{"formula": "clean Cu(111) surface", "case": "reaction [C5H4N]* + Hf(NEtMe)4 → NEtMe* + [C5H4N]Hf(NEtMe)3* (Hf(NEtMe)4 = tetrakis(ethylmethylamido)hafnium) at a full inhibitor layer of pyridine (bound by pyridine → C5H4N* + ½ H2; 4.7 per nm²), less one molecule per cell,, simulation cell cross-section 1.48 nm²", "xc": "rev-vdW-DF2//r²SCAN+rVV10", "remark": "not checked against measurements; a surface atom is drawn up, over an unknown barrier; from a constrained structure, not a true saddle", "transition-state energy relative to the separated reactants [eV]": 2.04, "reaction barrier from the adsorbed state [eV]": 2.93}
{"formula": "OH-terminated amorphous SiO₂ (4.1 OH nm⁻²)", "case": "reaction [CH3O3S]* + MoO2Cl2 → Cl* + [CH3O3S]MoO2Cl at a full inhibitor layer of methanesulfonic acid (bound by MeSO3H + OH* → CH3SO3* + H2O; 3.4 per nm²), simulation cell cross-section 1.45 nm²", "xc": "ωB97M-V//r²SCAN+rVV10", "remark": "not checked against measurements; an unconfirmed saddle; one patch of a glass that a learned potential made; the slab has a lower form", "transition-state energy relative to the separated reactants [eV]": 0.81, "reaction barrier from the adsorbed state [eV]": 1.49}